compound	symmetry	system	functional	remark	result
NbGe₂Sb	P3m1, No. 156	-	rev-vdW-DF2	-	E_f 0.3 eV/atom
orthorhombic tridymite (SiO₂)	C222₁, No. 20	uniaxial [100] strain of -0.5%	GGA-PBE	doubtful	harmonic average of the effective mass of holes over crystal directions 2.432 m_e